With r²SCAN+rVV10, we obtain for a free-standing (100) slab of tetragonal (P42/nmc) HfO2 with 8 cation layers (indexed on a 3.6 × 3.6 × 5.2 Å cell, with 1 NH3 taken up on each face per 37 Å² cell) (remark: not checked against measurements; it may have no barrier to the lower form; only metastable) a surface energy (mean of both faces, relative to the crystal and free NH3 at 0 K) of 1.22 J/m², an energy relative to the bulk monoclinic (P21/c) phase and free NH3 at 0 K of 478.8 meV per cation and an energy above the lowest structure found for this film of 41 meV per cation.